Simulation summary

We ran r2SCAN+D3(BJ) on trigonal MgMn₂O₈ (P-3m1) and found that its atomic volume is 13.6 Å³/atom.
We ran PBEsol+DMFT on trigonal Ni₂Cu (P-3m1) ((0001) biaxial strain, ε = -1.5%) and found that its largest screened d-shell local moment in the paramagnetic phase is 0.282 μB, its largest equal-time local magnetic moment of any d shell is 1.016 μB and its quasiparticle mass enhancement 1/Z is 2.118.
We ran GGA-PBEsol on hexagonal Sr₄PdCuZn₂ (P-6) and found that its atomic volume is 31.8 Å³/atom.
When Pb5HgSe6 (C2/m) (-1.5% biaxial strain in the (001) plane) is calculated with HSE06 hybrid DFT, the unit-cell parameter a is 7.380 Å, the lattice constant b is 12.67 Å, the lattice constant c is 7.631 Å, the crystallographic density D_x is 8.435 g/cc, the average nearest-neighbor distance is 2.942 Å and the distance from lead to the closest atom in its first coordination shell is 2.973 Å.
We ran GGA-PBEsol on orthorhombic Ca₂Al₂O₅ (Ima2) (P = 8 GPa) and found that its effective mass of electrons is 0.48 m₀.
When rhombohedral LaTlTe₂ (R-3m) is calculated with DFT-LDA, the effective mass of electrons is 0.62 m₀.
When triclinic BaAg₂HfTeS₂Se (P1) is calculated with DFT-LDA, the theoretical band gap is 1.63 eV.
When TaPd2Cu (I4/mmm) is calculated with RPA@r2SCAN (remark: doubtful: it includes the strain energy of another functional's geometry), the formation energy from the elements is -0.35 eV per atom.
When Na2InBiCl6 (R3) (on the lattice of Na2InBiBr6) is calculated with r2SCAN meta-GGA, the effective mass of electrons is 1.07 m₀.
We ran r2SCAN+rVV10 on orthorhombic BaCuO₂ (Cmmm) (uniaxially strained by +0.8% along [010]) and found that its strain energy is 0.699 meV per atom and its uniaxial stress (tension positive) is 1.856 GPa.
We ran PET-OMat-S (machine-learned potential) on monoclinic CoPd₂NiGe₈ (C2) and found that its atomic volume is 16.4 Å³/atom.
When tetragonal Fe₄Ir (I4/m) ((100) biaxial strain, ε = -2.4%) is calculated with PBEsol+DMFT, the largest screened d-shell local moment in the paramagnetic phase is 1.871 μB and the largest equal-time local magnetic moment of any d shell is 2.385 μB.
When orthorhombic Ga₄BPAs₄ (Imm2) ((100) biaxial strain, ε = +1%) is calculated with PET-OMAD-S (machine-learned potential), the strain energy is 1.989 meV per atom and the average in-plane normal stress (+ tensile, − compressive) is 1.596 GPa.
When orthorhombic Ti₃MoSi₄ (Pmmm) ((001) biaxial strain, ε = +1.5%) is calculated with PET-MAD-S 1.6 (machine-learned potential), the strain energy is 3.746 meV per atom and the average in-plane normal stress (+ tensile, − compressive) is 2.705 GPa.
We ran r2SCAN meta-GGA on cubic Pb₂ZnWO₆ (Fm-3m) and found that its effective mass of electrons is 1.41 m₀.
When monoclinic ZrTiTe₄ (P2/m) ((100) in-plane biaxial strain of +2.4%, no out-of-plane cell relaxation) is calculated with HSE06+D3(BJ), the theoretical band gap is 0.00 eV.
When Bi2In2Se3Te3 (R3m) is calculated with GGA-PBEsol, the effective mass of electrons is 0.23 m₀.
When hexagonal ScZn₅ (P6/mmm) is calculated with GGA-PBEsol, the density of states within about 0.2 eV of the Fermi energy is 0.367 states/eV per atom.
When monoclinic Ca₄SbBr₅ (C2/m) (uniaxially strained by -1.5% along [010]) is calculated with r2SCAN meta-GGA, the atomic volume is 33.3 Å³/atom.
We ran GGA-PBEsol on tetragonal Fe₂Pd₉Bi (I4/mmm) (P = 2.5 GPa) (remark: not the ground state) and found that its change in cell volume is -1.321 %.
We ran PET-OMat-S (machine-learned potential) on tetragonal LaNiPtSn₂ (P4/nmm) and found that its atomic volume is 21.7 Å³/atom.
We ran GGA-PBEsol on CdGa2S2Se2 (P1) and found that its effective mass of electrons is 0.17 m₀.
When tetragonal BaIn₂O₄ (I4/mmm) (keeping the SrIn₂O₄ lattice) is calculated with r2SCAN+D3(BJ), the bulk modulus is 167 GPa.
We ran GGA-PBEsol on Li2CaAsP (I4mm) and found that its formation energy from the elements is -0.81 eV per atom.
We ran DFT-LDA on ZrS2 (P63mc) (-0.5% biaxial strain in the (0001) plane) and found that its reciprocal of the direction-averaged inverse hole effective mass is 0.352 m₀.
We ran PET-OMAD-S (machine-learned potential) on Ta8Li (I4/mmm) and found that its bulk modulus is 164 GPa.
When tetragonal HfVMoGa₄ (I-4m2) is calculated with PET-OMAD-S (machine-learned potential), the stiffness matrix element C44 is 76.03 GPa, the ν_H is 0.253, the polycrystalline longitudinal elastic wave velocity v_l is 5.240 km s⁻¹, the polycrystalline shear wave velocity is 3.012 km s⁻¹ and the Θ_D (elastic) is 401.5 K.
We ran r2SCAN meta-GGA on orthorhombic NiAuSn₈ (C222) ((001) biaxial strain, ε = -3%) and found that its atomic volume is 23.1 Å³/atom.
When tetragonal Gd₃O₂F₄ (I4/mmm) is calculated with HSE06 hybrid DFT (remark: doubtful: it includes the strain energy of another functional's geometry), the formation energy from the elements is -3.65 eV per atom.
We ran DD-RSH-CAM on monoclinic RbTaP₂O₈ (C2/m) (uniaxially strained by +1.5% along [001]) and found that its theoretical band gap is 7.35 eV.
We ran GGA-PBEsol on PtAu4Mg4 (I4/mmm) (on the lattice of PtAu4Ag4) and found that its density of states within about 0.2 eV of the Fermi energy is 0.367 states/eV per atom.
We ran r2SCAN meta-GGA on monoclinic Ca₂CrNbO₆ (C2/m) and found that its Nb-site bond length averaged over the 6 nearest neighbours is 1.978 Å.